Simulation summary

r2SCAN+rVV10 gives a surface O atom (bonded to 2 Ti, and to Hf of the adsorbate; level with the adsorbate-free surface's top heavy atom; one of 2 alike) beside reacted Hf(NMe2)4 (split into C6H18HfN3 (on O and Ti) and C2H6N (on Ti)) on pristine rutile TiO2(110) (adsorption density 0.87 nm⁻²) (remark: other products may be lower) a distance from O to its nearest bonded Ti neighbour of 1.96 Å, a maximum O–Ti bond length of 2.02 Å and a substrate–adsorbate bond distance d(O–Hf) of 2.11 Å.